{"formula": "YAgIn", "sg": "Pnma", "xc": "r2SCAN", "volume [Å³/atom]": 23.6}